Calculated properties

Q: What does r²SCAN+rVV10 give for an Al atom (in AlCl2; bonded to 2 Cl, and to 3 O of the surface) of reacted AlCl3 (split into AlCl2 (on Hf and O) and Cl (on Hf)) on hydroxylated monoclinic HfO₂ (001) facet with 7.6 μ-OH groups per nm² (adsorbed at a surface density of 0.95 × 10¹⁴ per cm²) (remark: other products may be lower)?
A: The shortest bond length Al-Cl is 2.13 Å, the longest bond length Al-Cl is 2.30 Å, the shortest bond length Al-O (to the surface) is 1.78 Å, the longest bond length Al-O (to the surface) is 1.93 Å and the height above the adsorbate-free surface's top heavy atom is 0.8 Å.

Q: What does DD-PBE0 on HSE06 geometries give for the Y_Hf–W_Hf complex in ordered Hf₀.₅Zr₀.₅O₂ (Pc) (polar orthorhombic phase, Hf and Zr in alternate (001) planes, charge 0, spin 1/2, about C1 symmetry, nucleus: O with 1 W at 1.89 Å, 1 Zr at 2.21 Å and 1 Y at 2.35 Å, 1.89 Å from the atom with the most spin)?
A: The isotropic ¹⁷O hyperfine coupling a is -0.63 MHz, the axial ¹⁷O hyperfine coupling b (A∥ = a + 2b) is -11.3 MHz, the quadrupole coupling eQVzz/h of ¹⁷O is 3.79 MHz and the net spin on the atom (in its Voronoi cell) is 0.069 electrons.

Q: What does ωB97X-D3(BJ) give for the gas-phase proton-transfer reaction Ni(CH₂CHCH₂)₂ + HI → Ni(CH₂CHCH₂)I + CH₃CHCH₂?
A: The reaction entropy at 298 K and 1 bar is 59.0 J/(mol K) and the zero-point contribution to the reaction enthalpy is 11.6 kJ/mol.

Task: estimate the HSE06 result for the Zr_La–N_O complex in A-lanthanum oxide (most stable geometry for each charge state) (remark: the supercell may bias an open shell's anisotropy; not checked against measurements).
Answer: slope of the formation energy with tensile biaxial strain in the (001) plane (charge +3, Fermi level at the valence band top) -17 meV/%, slope of the formation energy with tensile strain under uniaxial stress along [100] (charge +3, Fermi level at the valence band top, minimum over orientations) -25 meV/% and slope of the formation energy with tensile strain under uniaxial stress along [100] (charge +3, Fermi level at the valence band top, maximum over orientations) 14 meV/%

Q: What does r²SCAN with half a core hole give for an O atom (neighbours In at 2.12 Å (which has 6 O), In at 2.15 Å (4 O), In at 2.22 Å (6 O), In at 2.33 Å (5 O); 2.38 Å from the defect) at an O vacancy (charge 0; the missing O was bonded to 4 In; nearest metals In at 1.6 Å, In at 1.9 Å, In at 2.0 Å, In at 2.7 Å and In at 3.6 Å) in In-Ga-Zn oxide (amorphous, 4:1:1 metal atomic ratio) (broadened by 1 eV, energy scale aligned to the experimental peak of ZnO) (remark: not checked against measurements; a learned potential made the glass)?
A: The peak cross-section of the O K-edge absorption (1st of 2 peaks) is 0.89 Mb and the peak cross-section of the O K-edge absorption (2nd of 2 peaks) is 1.31 Mb.

Task: estimate the r²SCAN result for P at a Ru site of the [11̄0] Σ9 (221) symmetric tilt grain boundary in RuAl with the CsCl structure (solute on the Ru site 1.3 Å away from the interface plane, boundary area of 0.80 nm² per solute atom) (remark: not checked against measurements).
Answer: segregation energy from a substitutional site in bulk RuAl (negative if bound) -1.88 eV

Task: estimate the PBEsol on HSE06 geometries result for C on O's site next to Ga on Al's site in α-Al2O3 (R-3c) (charge 0, spin 1, about C1 symmetry, nucleus: O with 4 Al at 1.86 to 2.06 Å, 2.6 Å from the atom with the most spin).
Answer: isotropic ¹⁷O hyperfine coupling a -13.6 MHz, axial ¹⁷O hyperfine coupling b (A∥ = a + 2b) -5.53 MHz, quadrupole coupling eQVzz/h of ¹⁷O 2.38 MHz and net spin on the atom (in its Voronoi cell) 0.069 electrons

Q: What does DD-r²SCAN give for a vacancy of Zn next to a vacancy of Zn in zinc-blende ZnSe (F-43m) (in its lowest form at each charge) (remark: not checked against measurements)?
A: The relaxation volume (charge -2, Fermi level at the valence band top) is -14.0 Å³, the relaxation volume (charge -2, Fermi level at the conduction band bottom) is -36.4 Å³, the slope of the formation energy with tensile biaxial strain in the (001) plane (charge -2, Fermi level at the valence band top, minimum over orientations) is 16 meV/%, the slope of the formation energy with tensile biaxial strain in the (001) plane (charge -2, Fermi level at the valence band top, maximum over orientations) is 112 meV/%, the slope of the formation energy with tensile strain under uniaxial stress along [110] (charge -2, Fermi level at the valence band top, minimum over orientations) is 3 meV/% and the slope of the formation energy with tensile strain under uniaxial stress along [110] (charge -2, Fermi level at the valence band top, maximum over orientations) is 90 meV/%.

Q: What does RPBE give for ordered Sb-for-Mo substitution (1 per 16 Mo sites) in molybdenum (Mo) (Im3̄m) (neutral Mo₁₅Sb supercell, space group Pm-3m, uniaxial tension along [100], transverse stresses relaxed)?
A: The true tensile stress (at 15% tensile strain) is 20.2 GPa and the true tensile stress (at 17.5% tensile strain) is 17.6 GPa.

Task: estimate the r²SCAN+rVV10 result for a freestanding (100)-oriented cubic fluorite CeO₂ (Fm-3m) film 6 cation layers thick (with 1 adsorbed HF per face in a 29 Å² surface unit cell) (remark: not checked against measurements).
Answer: mean bond length of OH bound to 2 cations (at the surface) 2.34 Å and mean Bader charge of OH bound to 2 cations (at the surface) -0.61 e

Task: estimate the r²SCAN result for the 15 O atoms (those within 4 Å of the defect) at an O vacancy holding one H (charge -1; as H on metal; the missing O was bonded to 2 In and 2 Zn; nearest metals Zn at 1.8 Å, In at 1.8 Å, Zn at 2.3 Å, In at 2.3 Å and Zn at 3.3 Å) in amorphous oxide of In and Zn in the atomic ratio 2:1 (remark: not checked against measurements; a learned potential made the glass; the structure isn't a minimum in HSE06; it may ionize in a larger cell; metals trap two of the electrons, and in HSE06 such forms are almost never as stable as charge +1; without the cell's charged background, about 0.2 eV higher per unit of positive charge).
Answer: mean initial-state O 1s binding-energy shift (relative to the same atoms without the defect) -0.01 eV

Q: What does DD-PBE0 on HSE06 geometries give for a vacancy of O next to a vacancy of O in ZrSiO4 (I41/amd) (charge -1, spin 1/2, about C2 symmetry, nucleus: Zr with 6 O at 2.23 to 2.32 Å, with the most spin) (remark: not checked against measurements; this charge is never the stable one)?
A: The quadrupole coupling eQVzz/h of ⁹¹Zr is -21.6 MHz.

Q: What does TASK give for V_O–N complex near the a-HfO₂/a-InGa₃Zn₂O₈ interface (2.0 Å from interface 1 on the amorphous HfO₂ side) (remark: one site in one model; a metastable level in HSE06; the defect moves or rebonds away from this site; includes a wider rearrangement of the stack; the same calculation in HSE06 missed its lab check)?
A: The transition level above valence band of amorphous InGa3Zn2O8 (+4/+3) is 2.35 eV and the transition level above valence band of amorphous InGa3Zn2O8 (+3/+2) is 2.34 eV.

Q: What does B3LYP-D4/C-PCM give for the Si-Si bond of the SiGe cluster model Si(OH)₃-Si(SiH₃)(GeH₃)₂ undergoing oxidation by HO₂⁻ in aqueous solution (extra explicit H2O: 3, etchant: 1 mol/L, reaction type: multistep oxidation) (remark: this method missed its lab check)?
A: The Gibbs energy rise at 25 °C (between the two points that set ωB97M-V's barrier) is 40.3 kJ/mol.

Q: What does ωB97M-V/SMD//B3LYP-D4 give for the fourth transition state in the aqueous cleavage of the Ta-O bond of TaO(OH)2-OTaO(OH)2 (a cluster model of Ta2O5) by acetic acid (3 further explicit waters, etchant at 1 mol/L, a path on which the metal first binds the new group; at this point: Ta-O breaks)?
A: The Ta-O Wiberg bond order (bond to the leaving group) is 0.05, the intrinsic atomic orbital charge on the central Ta is 1.94 e and the intrinsic atomic orbital charge on the leaving O is -0.71 e.

Q: What does r²SCAN give for an O atom (bonded to 2 In and 1 Ga; to 3 In and 1 Ga without the defect; 1.56 Å from the defect) at an O vacancy (charge +2; the missing O was bonded to 2 In and 1 Ga; nearest metals Ga at 1.3 Å, In at 2.4 Å, In at 2.5 Å, Zn at 2.9 Å and In at 3.3 Å) in amorphous In-Ga-Zn oxide (In:Ga:Zn = 10:1:1) (remark: not checked against measurements; a learned potential made the glass; includes a lasting rearrangement of the glass; without the cell's charged background, about 0.2 eV higher per unit of positive charge; with the core hole its sign may differ)?
A: The initial-state O 1s binding-energy shift (relative to its element's mean in the defect-free film) is -0.10 eV and the initial-state O 1s binding-energy shift (relative to the same atom without the defect) is 0.07 eV.

Task: estimate the r²SCAN result for an O atom (bonded to 1 In and 2 Ga; 3.80 Å from the defect) at an O vacancy holding one H (charge -1; as H on metal; the missing O was bonded to 1 In and 2 Ga; nearest metals Ga at 1.8 Å, In at 2.1 Å, Ga at 2.1 Å, Ga at 3.4 Å and Ga at 3.6 Å) in amorphous oxide of In and Ga in the atomic ratio 1:5 (remark: not checked against measurements; a learned potential made the glass; metals trap two of the electrons, and in HSE06 such forms are almost never as stable as charge +1; without the cell's charged background, about 0.2 eV higher per unit of positive charge; with the core hole its sign may differ).
Answer: initial-state O 1s binding-energy shift (relative to its element's mean in the defect-free film) -0.01 eV and initial-state O 1s binding-energy shift (relative to the same atom without the defect) -0.09 eV

Task: estimate the HSE06 at r²SCAN's lattice result for the N_O–N_O complex in argutite (germanium dioxide) (charge -1, C1 symmetry, local vibrational mode: the 2nd highest of 2, mainly a stretch of Ge-N) (remark: its lab check passed, but had no case like this; may lie within the host's longitudinal optical band).
Answer: harmonic wavenumber 875 cm-1

Task: estimate the r²SCAN on HSE06 geometries result for a Sr_Ga center in monoclinic gallium oxide (charge +2, spin 3/2, on the Ga site with 6 O at a mean 2.00 Å, about Cs symmetry, nucleus: Ga with 4 O at 1.81 to 1.87 Å, 3.89 Å from the atom with the most spin, mean of 2 alike) (remark: a lower, rearranged state exists; a state with opposed spins is lower; the ground state is unsure; the sign means little, as η is near 1).
Answer: quadrupole coupling eQVzz/h of ⁶⁹Ga -29.5 MHz

Q: What does RPBE//r²SCAN+rVV10 give for a neutral S atom on Si's site in H-passivated Si(001)-(2×1) with −1.5% biaxial in-plane strain (2.29 nm² simulation cell) (remark: r2SCAN+rVV10 missed its lab check)?
A: The segregation energy from the ninth atomic layer to the third atomic layer (between the dimer rows) (negative if favourable) is 0.16 eV, the segregation energy from the ninth atomic layer to the fourth atomic layer (between the dimer rows) (negative if favourable) is 0.03 eV, the segregation energy from the ninth atomic layer to the fourth atomic layer (under a dimer row) (negative if favourable) is 0.07 eV, the segregation energy from the ninth atomic layer to the sixth atomic layer (negative if favourable) is 0.00 eV and the segregation energy from the ninth atomic layer to the top atomic layer, with that site's H gone to the gas as ½ H2 (negative if favourable) is -1.22 eV.

Task: estimate the r²SCAN-D4/SMD//B3LYP-D4 result for the aqueous cleavage of the Si-Sb bond of SiF3-SbH2 (a cluster model of antimony-doped silicon) by OH⁻ (3 further explicit waters, etchant at 1 mol/L, associative path) (remark: this method missed its lab check; no saddle was found, so a constrained structure stands in for it).
Answer: Gibbs energy of the first transition state relative to the separated reactants (Si-O forms and H transfer, 25 °C) 33.8 kJ/mol

Q: What does LAK on r²SCAN geometries give for an O atom (neighbours Zn at 1.95 Å (which has 4 O), In at 2.01 Å (6 O), In at 2.06 Å (6 O); 2.41 Å from the defect) at an O vacancy with one H 3.6 Å away (charge -1; as H on metal; the missing O was bonded to 3 In and 1 Ga; the metals nearest to the vacant site are Zn at 1.5 Å, Ga at 1.6 Å, In at 2.5 Å, Zn at 2.8 Å and Zn at 3.5 Å) in In-Ga-Zn oxide (amorphous, 3:1:2 metal atomic ratio) (remark: such values missed their lab check; a learned potential made the glass; it may ionize in a larger cell; metals trap two of the electrons, and in HSE06 such forms are almost never as stable as charge +1)?
A: The quadrupole coupling C_Q of ¹⁷O is 3.65 MHz and the field-gradient asymmetry η is 0.80.

Q: What does RPBE on r²SCAN geometries give for Re migration by the vacancy mechanism in MoC (P-6m2) (on Mo's site, paired with a vacancy of Mo) (remark: the same calculation in r2SCAN missed its lab check; a structure wasn't relaxed in its final electronic state)?
A: The activation energy of diffusion at a fixed vacancy concentration is 3.09 eV.

Task: estimate the RPBE result for palladium silicide (Pd₂Si) (P6̄2m) (Fe₂P structure, sheared on the (011̄0) plane in the [0001] direction, all other stresses zero) (remark: not checked against measurements; in r2SCAN an instability sets in before the peak).
Answer: engineering shear strain at the peak stress 16.7 %